Calculated properties

We ran r2SCAN+rVV10 on monoclinic Ge4S7O (Cm) and found that its hole eff. mass (directional harmonic avg.) is 0.513 m0 and its highest Gamma-point phonon wavenumber of the calculated cell is 476.7 cm^-1. We ran r2SCAN+D3(BJ)-ATM on rhombohedral MgTiF6 (R-3) and found that its calculated band-gap energy is 5.43 eV.